Calculated properties

formula	case	theory	remark	result
excess chlorine atom in a-MoN	average over structural realizations	r²SCAN	not checked against measurements; a site's energy may be too low, if the glass itself settled; a most stable site has a host atom moved to another place, and a lower one may have been missed; the glass itself settled at a site, which makes this unsure; a learned potential made the glass	zero-point correction to the solution energy at the most stable site (from Cl2 gas) 0.03 eV
excess hydrogen atom in a-Mo₂C	average over structural realizations	r²SCAN	not checked against measurements; a learned potential made the glass	zero-point correction to the solution energy at the most stable site (from H2 gas) 0.05 eV; zero-point correction to the activation energy of permeation (from H2 gas) 0.08 eV; zero-point correction to the activation energy of diffusion 0.03 eV
excess oxygen atom in a-MoN	average over structural realizations	r²SCAN	not checked against measurements; a most stable site has a host atom moved to another place, and a lower one may have been missed; a learned potential made the glass	zero-point correction to the solution energy at the most stable site (from triplet O2 gas) 0.03 eV
excess fluorine atom in a-MoN	average over structural realizations	r²SCAN	not checked against measurements; a most stable site has a host atom moved to another place, and a lower one may have been missed; a learned potential made the glass	zero-point correction to the solution energy at the most stable site (from F2 gas) 0.03 eV; zero-point correction to the activation energy of diffusion 0.00 eV